Simulation summary

Pd2Te3 (space group P-3m1, No. 164), (10-10) slab, thickness t = 14.2 Å; r2SCAN; average nearest-neighbour interatomic distance: 2.700 Å; film thickness measured between the outermost atomic centers: 13.23 Å; shortest interatomic contact: 2.664 Å
LiMgPdSn (space group F-43m), (110) surface, 9.1 Å film; r²SCAN+rVV10 (remark: doubtful: it includes the strain energy of another functional's geometry); surface energy per unit area: 1.0 J/m2